DFT results

1. beta-mercury sulfide: PBEsol+D3 theoretical gap between filled and empty levels 0.000 eV
2. RhAsTe in Pca21: DFT-HSE06 theoretical smallest direct gap 1.461 eV
3. K₂LiInAs₂(110) slab in Cmce, slab thickness = 14.8 Å: DFT-HSE06 theoretical band gap 1.33 eV
4. CoAuSn₄(101) slab in P4/mmm, slab thickness = 11.1 Å: DFT-r2SCAN work function 4.34 eV
5. In₂Al₄N₅As in P3m1, Pb_In center (site 2 of 2), 1 in every 8 substituted: DFT-PBEsol substitution energy 2.30 eV
6. Ru2Co5 in R-3m: DFT-PBEsol volume 11.5 Å³/atom
7. Hf₂TiNi₂ in C2/m: DFT-r2SCAN density of states within about 0.4 eV of the Fermi level 1.000 states/eV per atom
8. MoPd₉Ag₂ in P4/mmm, Au_Pd center (site 1 of 4), 1 in every 18 substituted: DFT-r2SCAN density of states within about 0.4 eV of the Fermi level 0.915 states/eV per atom
9. ordered Hg₀.₄Zn₀.₆Se in Cm, Seᵢ⁰ center, 30-atom simulation cell: B3LYP+SOC theoretical widest gap near the Fermi level 1.085 eV, theoretical gap between filled and empty levels 1.085 eV
10. Pd2Au5Zn in Pbam, Pt substituting for Au (site 3 of 3), 1 in 20: r2SCAN+rVV10 density of states within about 0.4 eV of the Fermi level 0.292 states/eV per atom
11. Ag₂FeSnS₄ in Fmm2, Bi_Sn center, 1 in every 4 substituted: PBE0 (remark: doubtful) theoretical gap between filled and empty levels 0.000 eV
12. ScGa2AlN4 in Pm: DFT-PBEsol static dielectric constant 11.0